{"formula": "Cl at the Σ7 (321)[-111] symmetric tilt grain boundary in bcc Mo", "case": "one solute atom per 0.93 nm²", "xc": "r2SCAN", "remark": "this method missed its lab check", "segregation energy at the most stable site, relative to a substitutional site in bulk Mo (negative = favorable segregation) [eV]": -2.21}